Calculated properties

Compound	Space group	Case	Method	Remark	Defect formation enthalpy ΔHf [eV]	expt.
monoclinic ordered Si0.125Ge0.875	Cm	neutral germanium vacancy (V_Ge) (site 6 of 7), 32-atom supercell, Ge-rich conditions	MS2	doubtful: it includes the strain energy of another functional's geometry	2.8	-
alpha-Zr	P63/mmc	neutral Zr vacancy, 36-atom cell, from the pure elements	TPSS	doubtful: it includes the strain energy of another functional's geometry	2.4	Zr (β (bcc), Im-3m): vacancy formation energy 1.75 eV
trigonal PdTeSe	P3m1	neutral palladium vacancy (V_Pd), 27-atom host supercell, chemical potentials taken from the elemental phases	PBE	-	1.3	-
Al4PAs2Sb	R3m	neutral Al-on-Sb antisite, 32-atom cell, from the pure elements	MS2	doubtful: it includes the strain energy of another functional's geometry	1.8	-
tetragonal ordered Sn0.25Si0.75	P-4m2	neutral oxygen interstitial (O_i), 32-atom supercell, Sn-rich conditions	SevenNet-0 (machine-learned potential)	doubtful	-2.5	-
rhombohedral ordered GaP0.5As0.5	R3m	neutral gallium-on-phosphorus antisite (Ga_P) (site 1 of 2), 32-atom host supercell, chemical potentials taken from the elemental phases	PBEsol	-	2.1	-
rutile SnO2	P42/mnm	neutral O vacancy, 24-atom cell, Sn-rich	r²SCAN	doubtful: it includes the strain energy of another functional's geometry	1.8	-
trigonal ordered Ga0.5Al0.5N	P3m1	neutral nitrogen vacancy (V_N) (next to 3 Al and 1 Ga), 32-atom host supercell, chemical potentials taken from the elemental phases	PBE	-	5.1	-
rhombohedral ScGa2AlO6	R3	neutral aluminum-on-scandium antisite (Al_Sc), 40-atom host supercell, chemical potentials taken from the elemental phases	PBE	-	1.3	-
tetragonal zinc sulfide	I-4m2	neutral sulfur vacancy (V_S), biaxially strained by -1.2% in the (001) plane, supercell of 32 atoms, sulfur-rich	PBE	-	3.6	-
orthorhombic Ta2WReS8	Pmm2	neutral tantalum vacancy (V_Ta) (site 2 of 2), 24-atom host supercell, chemical potentials taken from the elemental phases	MACE-MPA-0 (machine-learned potential)	doubtful: it includes the strain energy of another functional's geometry	5.0	-
monoclinic Nb2Si3C5	Cm	neutral silicon vacancy (V_Si) (site 2 of 2), 30-atom host supercell, chemical potentials taken from the elemental phases	r²SCAN	-	1.4	-
YPt2Si2	P4/nmm	neutral Si-on-Pt antisite (4-fold site), 30-atom cell, from the pure elements	SevenNet-0 (machine-learned potential)	-	1.5	-
trigonal Mg6S5Se	P3m1	neutral sulfur vacancy (V_S) (site 2 of 5), 36-atom host supercell, chemical potentials taken from the elemental phases	PET-OMAD-S (machine-learned potential)	-	4.2	-
trigonal In5AlN6	P3m1	neutral indium vacancy (V_In) (site 1 of 5), 36-atom host supercell, chemical potentials taken from the elemental phases	r²SCAN	-	6.4	-
trigonal Cu2HfP2	P-3m1	neutral hafnium vacancy (V_Hf), 30-atom host supercell, chemical potentials taken from the elemental phases	WC	doubtful: it includes the strain energy of another functional's geometry	4.5	-